formula, space group, case, experiment, theory, remark, result
STO (SrTiO3), R3m, -, SrTiO3 (Pm-3m): band gap = 3.2 eV (298 K), PBE, -, theoretical band gap 1.95 eV
beta-tin silicon, -, biaxially strained by +2% in the (001) plane, -, PET-OMAD-S (machine-learned potential), -, "energy relative to the unstrained cell 7.680 meV/atom; mean in-plane stress, positive in tension 3.959 GPa"
In2GaAlO6, R3, -1.5% biaxial strain in the (0001) plane, -, HSE06@PBE, -, theoretical smallest direct gap 3.937 eV
RuCuAl2, Cmme, +2.4% uniaxial strain along [100], -, vdW-DF-C09, -, volume 13.5 Å³ per atom
cobalt monogermanide (CoGe), Pm-3m, -, -, HSE06, -, net magnetic moment 0.51 μB per atom
HfVSi, F-43m, -, -, PBEsol, -, net magnetic moment 1.22 μB per atom
zirconium iron boride (Zr2FeB2), P4/mbm, [001]–[100] shear strain: +3.6%, -, PBE, -, density of states within about 0.2 eV of the Fermi level 0.361 states/eV per atom; spin polarisation near the Fermi level 1.55 %; largest spin moment on one atom 0.487 μB; energy relative to the unstrained cell 8.304 meV/atom; shear stress 5.820 GPa
tungsten molybdenum sulfide (WMo3S8), Pmm2, biaxially strained by +2% in the (010) plane, -, HSE06@PBE, -, theoretical band gap 1.17 eV
Hf-Au-Ga compound Hf2Au3Ga3, Amm2, -, -, LAK, doubtful: it includes the strain energy of another functional's geometry, formation energy -0.26 eV per atom
vanadium tantalum niobium oxide (V2TaNbO8), Imm2, -2.4% [010] uniaxial strain, -, PBE, -, lattice constant a 6.677 Å; lattice constant b 6.530 Å; lattice constant c 6.069 Å; density 6.322 g/cm³; mean distance to the nearest neighbour 1.965 Å; shortest distance from V to its first shell of neighbours 1.937 Å
Hg2AsBr, P3m1, -, -, PET-MAD-S 1.6 (machine-learned potential), -, volume 32.0 Å³ per atom
rock-salt lead(II) selenide, Fm-3m, -, "band gap = 0.26 eV (rocksalt, direct)", PBEsol, -, theoretical band gap 0.17 eV